DFT results

tetragonal CaNi4Sb2 in #136, (001) surface, 9.8 Å thin film | r²SCAN | surface energy: 1.32 J/m²
tetragonal Ca2Pt2Pd2P3 in #119, (100) surface, 8.2 Å thin film | GGA-PBEsol | work function: 4.25 eV
Heusler MgPd2Sb, (110) surface, 6.8 Å thin film | r²SCAN+SOC | density of states within about 0.2 eV of the Fermi level: 0.537 states/eV per atom
monoclinic CaPd2P2 in #10, neutral Ca-site vacancy (VCa), relative to the pure elements, supercell of 30 atoms | GGA-PBEsol | formation energy: 3.17 eV
orthorhombic dicalcium cuprate (Ca2CuO3) in #71 | BEEF-vdW | density of states within about 0.4 eV of the Fermi level: 0.133 states/eV per atom
tetragonal FePt4 in #87, (110) surface, 4.3 Å thin film | GGA-PBEsol | work function: 5.61 eV
IrCu7 in Fm-3m, neutral Cu-on-Ir antisite, 32-atom cell, Cu-rich | SOGGA (remark: doubtful: it includes the strain energy of another functional's geometry) | formation energy: 0.14 eV
CaMgY2 in P4mm, neutral Y vacancy (next to 4 Ca and 8 Y), 32-atom cell, from the pure elements | r²SCAN | formation energy: 1.89 eV
orthorhombic Mg2MnGaN4 in #31, (010) surface, 11.4 Å thin film | MS1 | electron affinity: 2.79 eV
tetragonal barium chromate (BaCrO4) in #141, (110) surface, 5.6 Å thin film | HSE12 | electron affinity: 3.34 eV
trigonal MgZn3S3Te in #156, neutral Te-on-S antisite defect (TeS) (site 3 of 6), supercell size: 48 atoms | SCAN0 | calculated widest gap near the Fermi level: 2.418 eV | calculated gap between filled and empty levels: 2.418 eV
tetragonal HfNiSi2 in #129 | GGA-PBEsol | lowest optical phonon at the zone centre (negative if imaginary): 110.4 cm⁻¹
triclinic TaNb3Mo in #2 | GGA-PBEsol | formation energy: -0.06 eV per atom
orthorhombic La2TiIr4Ge3 in #21, Cu-for-Ir substitution (CuIr) (site 1 of 3), 1 of 12 replaced | HSE | density of states within about 0.4 eV of the Fermi level: 0.514 states/eV per atom
tetragonal CrPd8 in #139, (100) surface, 12.3 Å thin film | HSE (remark: not the ground state) | density of states within about 0.2 eV of the Fermi level: 0.544 states/eV per atom | spin polarisation near the Fermi level: 58.77 % | largest spin moment on one atom: 3.578 μB
HfFe6Sn6 in P6/mmm, (10-11) surface, 12.2 Å film | GGA-PBEsol (remark: not the ground state) | magnetic moment: 0.99 μB per atom